First-principles data

a single Cu adatom on W(110) with Ir in a quarter of its top layer; r2SCAN+rVV10 (remark: the added element's arrangement is assumed); nearest-neighbor W distance at the saddle point of the minimum-barrier hop 2.47 Å; transition-state height above the clean surface's topmost atom, for the lowest-barrier hop 2.02 Å; Bader charge at the saddle point of the lowest-barrier hop -0.15 e; unsigned Hirshfeld spin moment of the adatom in the transition state for the easiest hop 0.00 μB